According to PBE, GdMgAu [P-62m] has an E_f of -0.69 eV per atom.
According to r2SCAN, U3PtP3 [R3m] (remark: the crystal is unstable) has an exothermicity of the reaction with ice of 2.33 eV per molecule.
At the HSE06 level, TlFeSe2 [F222] shows a calculated band gap of 1.55 eV. Experiment gives TlFeSe2 (C2/m) a band gap of 0.68 eV (electrical conductivity vs temperature).
According to HSE06, BaMgZnAs2 [P42/mmc] has a calculated band gap of 0.89 eV.
According to HSEsol, RbInSnCl6 [Pna21] has an E_f of -1.39 eV per atom.
According to r2SCAN+rVV10, RbKGe2Cl6 [P21] has a net spin moment of 0.00 μB/atom.
At the r2SCAN level, LaAl2(BO3)3 [P321] shows a ρ of 4.23 g/cc, a signed distance to the hull of all other phases (positive above) of 35 meV/atom and an atomization energy per atom of 6.75 eV per atom.
At the PBEsol level, CoIrGa [P4/mmm] shows a maximum local moment m_max of 1.91 Bohr magnetons, a magnetization of 0.46 T, an unsigned degree of spin polarisation at E_F of 33 % and an energy by which FM order is favored over the best competing order of 18 meV per magnetic atom.
According to r2SCAN+U, K2AgMoF6 [Fm-3m] has an E_f of -2.58 eV per atom.
At the r2SCAN level, KLi2YBi2 [P-3m1] shows a cell volume per atom of 28.9 Å³ per atom.
According to r2SCAN, ThRuGa [P-62m] has a cell volume per atom of 20.1 Å³ per atom.
At the r2SCAN level, Ca6HgPbO2 [Fm-3m] shows a calculated band gap of 0.00 eV.
According to r2SCAN, SrAlF5 [P212121] has a ρ of 4.07 g/cc, a signed distance to the hull of all other phases (positive above) of 9 meV/atom and an atomization energy per atom of 5.44 eV per atom.
According to r2SCAN, Ta3C2 [P-3m1] has a net spin moment of 0.00 μB/atom.
At the PBEsol level, TlTiWO5F [Ima2] shows an E_f of -2.24 eV per atom.
According to HSE06, γ-FeO(OH) [Cmc21] has a calculated direct band gap of 3.56 eV.
According to r2SCAN, ZnMnS2 [I-42d] has a maximum altermagnetic spin splitting of 0.15 eV and an energy by which the lowest altermagnetic ordering is favored over its best non-AM competitor of 50.9 meV per magnetic atom.
At the r2SCAN level, GdAg2Zn [Fm-3m] shows a calculated band gap of 0.00 eV.
According to PBEsol, Na4Zr5S11 [P2/m] has a cell volume per atom of 21.9 Å³ per atom.
At the r2SCAN level, BaAg2SiO4 [I222] shows a cell volume per atom of 14.7 Å³ per atom.
At the r2SCAN level, BaZnOSe [P63mc] shows a bulk modulus B of 56 GPa.
According to r2SCAN+U, Li3Co2O6 [Fdd2] has a cell volume per atom of 8.7 Å³ per atom.
According to r2SCAN+rVV10, NbMnSb2 [P-3m1] has a ρ of 7.58 g/cc, a signed distance to the hull of all other phases (positive above) of 93 meV/atom, an atomization energy per atom of 4.17 eV per atom and an electronic density of states at the Fermi level N(E_F) of 0.30 per eV per atom.
At the r2SCAN level, ScHfCo6B4 [P6/mmm] shows a modulus of rigidity of 149.2 GPa and a modulus of elasticity of 371 GPa.